First-principles data

Task: estimate the DFT (r2SCAN) result for KBiCl2F6 (P63/mmc).
Answer: E_f -1.91 eV atom⁻¹

Task: estimate the r²SCAN+D4 result for C2NCl5 (P21/m).
Answer: E_f -0.14 eV atom⁻¹

Q: What does r²SCANh give for Cd3Zn3(BO3)4 (R3)?
A: The E_f is -2.01 eV atom⁻¹.

Task: estimate the DFT (r2SCAN) result for Cu2Co3Se4 (P-4m2).
Answer: E_f -0.20 eV atom⁻¹

Task: estimate the DFT (PBE) result for Ag2HgF12 (R-3).
Answer: E_f -0.84 eV atom⁻¹

Task: estimate the DFT (r2SCAN) result for Ca3AgRuO6 (C2/c).
Answer: E_f -2.15 eV atom⁻¹

Task: estimate the r²SCAN+rVV10 result for B7O9F3 (P1).
Answer: E_f -2.64 eV atom⁻¹

Task: estimate the DFT (PBE) result for YAlO (P4/nmm).
Answer: E_f -2.00 eV atom⁻¹

Q: What does r²SCAN+rVV10 give for Cs3TlV2O6F2 (P-3m1)?
A: The E_f is -2.53 eV atom⁻¹.

Task: estimate the DFT (PBE) result for Li2ZrPt (F-43m).
Answer: E_f -0.46 eV atom⁻¹

Task: estimate the DFT (r2SCAN) result for Ca3Tb7Ga2Si4 (C2).
Answer: E_f -0.63 eV atom⁻¹

Q: What does DFT (r2SCAN) give for TmTaIr6 (P4/mmm)?
A: The E_f is -0.68 eV atom⁻¹.

Q: What does DFT (r2SCAN) give for MgFe3Co3P4 (P-6m2)?
A: The E_f is -0.43 eV atom⁻¹.

Task: estimate the r²SCAN+rVV10 result for TaI3Br (Cm).
Answer: E_f -0.66 eV atom⁻¹

Task: estimate the DFT (r2SCAN) result for Li2CoH7 (Fmm2).
Answer: E_f -0.21 eV atom⁻¹

Task: estimate the DFT (r2SCAN) result for LuCu3BeS4 (Cc).
Answer: E_f -0.95 eV atom⁻¹